First-principles data

Formula; Space group; Theory; Calculated direct gap Eg^dir [eV]
Ca2(O2)F2; #164; HSE06 hybrid DFT; 5.56